DFT results

formula  space group  theory  result
MgCd$_4$O$_5$  I4/mmm  DFT (r2SCAN)  first-order pressure coefficient of the electronic gap 15.6 meV/GPa; calculated volumetric deformation potential of the energy gap -2.34 eV; calculated V(∂E$_g$^dir/∂V) -5.32 eV; bulk modulus 149 GPa
MnPS3  P-31m  r2SCAN+rVV10  first-order pressure coefficient of the electronic gap -90.9 meV/GPa; calculated volumetric deformation potential of the energy gap 2.20 eV; calculated V(∂E$_g$^dir/∂V) 2.09 eV; d ln μ/d ln V of the magnetic moment μ 0.08; bulk modulus 24.2 GPa
AgScSnSe$_3$  Cmcm  DFT (r2SCAN)  first-order pressure coefficient of the electronic gap -159 meV/GPa; calculated volumetric deformation potential of the energy gap 5.43 eV; bulk modulus 34.1 GPa
C$_6$H$_4$BrCu$_2$N$_5$  Cc  r2SCAN+rVV10  first-order pressure coefficient of the electronic gap -27.4 meV/GPa; calculated volumetric deformation potential of the energy gap 0.61 eV; calculated V(∂E$_g$^dir/∂V) -0.40 eV; bulk modulus 22.3 GPa
CrAsSe  P2$_1$3  DFT (r2SCAN)  first-order pressure coefficient of the electronic gap 37.2 meV/GPa; calculated volumetric deformation potential of the energy gap -3.32 eV; calculated V(∂E$_g$^dir/∂V) -2.68 eV; d ln μ/d ln V of the magnetic moment μ 0.50; bulk modulus 89.2 GPa
BaSrMgAs2  Cmc21  r2SCAN+rVV10  first-order pressure coefficient of the electronic gap -57.3 meV/GPa; calculated volumetric deformation potential of the energy gap 2.30 eV; calculated V(∂E$_g$^dir/∂V) 1.87 eV; bulk modulus 40.2 GPa
SrCa$_2$CoF$_8$  P2/m  r2SCAN+U  first-order pressure coefficient of the electronic gap 30.7 meV/GPa; calculated volumetric deformation potential of the energy gap -2.59 eV; calculated V(∂E$_g$^dir/∂V) -2.67 eV; d ln μ/d ln V of the magnetic moment μ 0.03; bulk modulus 84.3 GPa
AgTeO$_4$  P2$_1$/c  DFT (r2SCAN)  first-order pressure coefficient of the electronic gap 5.7 meV/GPa; calculated volumetric deformation potential of the energy gap -0.62 eV; calculated V(∂E$_g$^dir/∂V) -0.56 eV; d ln μ/d ln V of the magnetic moment μ -0.41; bulk modulus 110 GPa
BiFe$_2$SnO$_6$  P1  r2SCAN+U  first-order pressure coefficient of the electronic gap -20.8 meV/GPa; calculated volumetric deformation potential of the energy gap 3.03 eV; calculated V(∂E$_g$^dir/∂V) 0.68 eV; d ln μ/d ln V of the magnetic moment μ 0.13; bulk modulus 146 GPa
PtSi$_3$P$_2$  P1  DFT (r2SCAN)  first-order pressure coefficient of the electronic gap 3.8 meV/GPa; calculated volumetric deformation potential of the energy gap -0.51 eV; calculated V(∂E$_g$^dir/∂V) -1.39 eV; bulk modulus 134 GPa
Ba3(CO3)Cl4  Pnma  DFT (r2SCAN)  first-order pressure coefficient of the electronic gap -7.7 meV/GPa; calculated volumetric deformation potential of the energy gap 0.26 eV; calculated V(∂E$_g$^dir/∂V) 0.20 eV; bulk modulus 33.9 GPa
CaFeF4  I4/mcm  r2SCAN+U  first-order pressure coefficient of the electronic gap 19.6 meV/GPa; calculated volumetric deformation potential of the energy gap -1.51 eV; calculated V(∂E$_g$^dir/∂V) -1.62 eV; d ln μ/d ln V of the magnetic moment μ 0.06; bulk modulus 76.9 GPa